First-principles data

| crystal | system | method | remark | core-level O 1s binding energy (from the vacuum level of the adsorbate-free surface, calibrated to one measured line) [eV] | core-level O 1s binding-energy shift (relative to the substrate's own line) [eV] | initial-state part of the O 1s shift (relative to the substrate's own line) [eV] | final-state (screening) part of the O 1s shift (relative to the substrate's own line) [eV] |
|---|---|---|---|---|---|---|---|
| surface-fluorinated monoclinic HfO2(001) bearing 7.6 bridging fluorine atoms per square nanometer | O atom (in C5HF6O2; bonded to C, and to Hf of the surface; one of 2 alike) of reacted hexafluoroacetylacetone (enol) (split into C5HF6O2 (on Hf) and H (on O)), coverage 0.95 × 10¹⁴ cm⁻² | r²SCAN ΔSCF on r²SCAN+rVV10 geometries | its lab check passed, but had no case like this; one of several forms of this termination; the surface is metastable, as it has a lower form; other products may be lower | 537.87 | 1.43 | 0.66 | 0.77 |
| amorphous SiO2 with 4.1 OH groups/nm² | surface O atom (bonded to Si, and to Ti of the adsorbate; 0.5 Å below the adsorbate-free surface's top heavy atom; one of 2 alike) beside the adsorbed product of the step O-H* + O-TiI3* → (O)2TiI2* + HI (earlier: TiI4 binds at O-H and loses I as HI), coverage 0.69 × 10¹⁴ cm⁻² | r²SCAN ΔSCF on r²SCAN+rVV10 geometries | its lab check passed, but had no case like this; one small patch, and a learned potential made the glass; the surface is metastable, as it has a lower form; the product may have lower forms | 537.31 | -0.90 | 0.07 | -0.97 |